First-principles data

crystal; system; theory; remark; distance from Ni to its nearest atom [Å]
Ni_i in amorphous InGaZnO4; total cell charge +3, mean over cells of the lowest-energy site; r2SCAN; "this method missed its lab check; a learned potential made the glass"; 1.83